Computed values

r²SCAN with HSE06 band edges run on ZrSiO4 (I41/amd), interstitial W (remark: a lower state may be missing; the carriers may be the host's own; a charge may not be stable) finished: lowest stable defect charge state = -4 e
DD-RSH-CAM run on 2H-MoS2 (P63/mmc), Mg on Mo's site (remark: the carriers may be the host's own; a further charge may be stable) finished: lowest stable defect charge state = -2 e